Computed values

[PBEsol+D3(BJ)] cubic disilver oxide (remark: doubtful: it includes the strain energy of another functional's geometry): E_form = 0.07 eV per atom [observed: formation enthalpy -31 kJ/mol (cubic, 298 K)]
[PBEsol] Hf4CN3 [C2/m, No. 12]: E_form = -1.79 eV per atom
[SCAN] Sc2AlN3 [I4/mmm] (remark: doubtful: it includes the strain energy of another functional's geometry): E_form = -1.84 eV per atom
[PET-OMAD-S+D3(BJ) (machine-learned potential)] ZnSiS3 [Cc, No. 9]: E_form = -0.76 eV per atom
[PBE] Cs2SnGeI4Br2 [Pmmm], 1 + 1 superlattice (remark: doubtful: it includes the strain energy of another functional's geometry): E_form = -1.04 eV per atom
[SevenNet-0 (machine-learned potential)] NbTaCN [P3m1, No. 156], (4,4) superlattice: E_form = -0.76 eV per atom
[MACE-MPA-0 (machine-learned potential)] PbZrBa2O6 [P4/mmm, No. 123], (2,2) superlattice: E_form = -2.61 eV per atom
[r2SCAN] BiLiTe2 [I41/amd, No. 141]: E_form = -0.57 eV per atom